Calculated properties

## amorphous multicomponent oxide with In, Ga and Zn cations in a mole ratio of 3:2:1, Zn atom (bonded to 4 O; to 5 O without the defect; 2.44 Å from the defect) at interstitial H (charge -1; as H on metal; nearest metals Ga at 1.8 Å, In at 2.0 Å, Zn at 2.4 Å, In at 2.5 Å and Ga at 2.8 Å)
r2SCAN results
remark: not checked against measurements; a learned potential made the glass; usually not the lowest form at this charge; includes a lasting rearrangement of the glass; without the cell's charged background, about 0.2 eV higher per unit of positive charge; with the core hole its sign may differ
initial-state Zn 1s binding-energy shift (relative to its element's mean in the defect-free film): 0.46 eV
initial-state Zn 1s binding-energy shift (relative to the same atom without the defect): 0.41 eV